LiFe(HPO3)2 [I-42d] by r2SCAN+U → formation energy -1.9 eV/atom
monoclinic AsPSnSr₂ [P2₁/m] by r2SCAN+rVV10 → formation energy -1.0 eV/atom
VCrP [Ima2] by r2SCAN meta-GGA → formation energy -0.6 eV/atom
orthorhombic CaIn₂Rh [Cmcm] by r2SCAN meta-GGA → formation energy -0.6 eV/atom
orthorhombic Cl₄Gd₃O₄U [Pmm2] by r2SCAN+U → formation energy -3.3 eV/atom
triclinic C₁₁H₁₀Cu₂I₂N₂S [P1̄] by r2SCAN+rVV10 → formation energy 0.0 eV/atom
triclinic C₁₈H₁₆Cl₂ [P1̄] by r2SCAN+rVV10 → formation energy 0.0 eV/atom
monoclinic Cl₄ORe [P2₁/c] by r2SCAN+rVV10 → formation energy -1.1 eV/atom
trigonal MoNbO₆Pa [P3̄1c] by r2SCAN+U → formation energy -2.9 eV/atom
tetragonal Nb₈Sn [I4/mmm] by r2SCAN meta-GGA → formation energy 0.0 eV/atom
orthorhombic Ba₂O₅PaRb [Immm] by r2SCAN meta-GGA → formation energy -3.1 eV/atom
monoclinic F₅GaZr [C2/c] by r2SCAN meta-GGA → formation energy -3.3 eV/atom
tetragonal Ga₂MnNi₃ [P4/mmm] by r2SCAN meta-GGA → formation energy -0.3 eV/atom
rhombohedral NPtV₂ [R3̄m] by r2SCAN meta-GGA → formation energy -0.9 eV/atom
Ti2Ni9Sb [P4/mmm] by r2SCAN meta-GGA → formation energy -0.3 eV/atom
triclinic Mg₂B₂O₅ (magnesium pyroborate) [P1] by r2SCAN meta-GGA → formation energy -2.8 eV/atom
monoclinic C₁₀H₁₅N₃O₄ [Pc] by r2SCAN+rVV10 → formation energy -0.3 eV/atom
monoclinic LiO₁₂P₃V₂ [P2₁/c] by r2SCAN+U → formation energy -2.5 eV/atom
orthorhombic PdRb₂Rh₂S₄ [Fmmm] by r2SCAN meta-GGA → formation energy -0.8 eV/atom
orthorhombic B₂EuK₃O₆ [Pnnm] by r2SCAN meta-GGA → formation energy -2.5 eV/atom
orthorhombic Ag₂GeS₄Sr [Pmn2₁] by r2SCAN+rVV10 → formation energy -0.8 eV/atom
orthorhombic CuNi₁₄Pd [Amm2] by r2SCAN meta-GGA → formation energy 0.0 eV/atom
orthorhombic LaPt₁₀Sr [Pmmm] by r2SCAN meta-GGA → formation energy -0.7 eV/atom
triclinic (C₆H₁₈N₂)Cl₂ [P1̄] by r2SCAN+rVV10 → formation energy -0.3 eV/atom